First-principles data

We ran GGA-PBEsol on the (110) surface of B2 FeCo (Pm-3m) (7.9 Å film) and found that its surface energy per unit area is 2.63 J/m2.

When a sheet of BiSb3Se4Te2 (Pm) (2 layers) is calculated with PBE+D3(BJ), the mean nearest-neighbour distance is 2.853 Å, the vertical height h between the lowest and highest atoms is 16.84 Å and the mean spacing of neighbouring layers is 9.627 Å.